With MACE-MPA-0 (machine-learned potential), we obtain for NiAgPd2Al2 (P3m1) an incompressibility of 135 GPa.
Calculations on NbW4 (I4/m) with PET-OMat-S (machine-learned potential) yield an incompressibility of 268 GPa.